Simulation summary

gas-phase formation of GaHF2 and BH2F from GaF3 and BH3 via ligand exchange by CCSD(T)//ωB97X-D3(BJ) (remark: not checked against measurements) -> heat of reaction ΔH at 298 K -92.4 kJ mol⁻¹
the gas-phase reaction SiHMe(OEt)2 → Si(OEt)2 + CH4 by ωB97M(2)//PBE0-D3(BJ) -> heat of reaction at 298 K (ΔH, negative if exothermic) 124.5 kJ mol⁻¹
gas-phase reaction IrI3 + SiH4 → IrHI2 + SiH3I by r2SCAN-D4//PBE0-D3(BJ) (remark: not checked against measurements; a ground state's spin is unsure) -> heat of reaction at 298 K (ΔH, negative if exothermic) -32.4 kJ mol⁻¹
gas-phase reaction ZrCp(NMe2)3 + HF → ZrF(NMe2)3 + CpH by ωB97M(2)//PBE0-D3(BJ) (remark: not checked against measurements) -> heat of reaction at 298 K (ΔH, negative if exothermic) -25.0 kJ mol⁻¹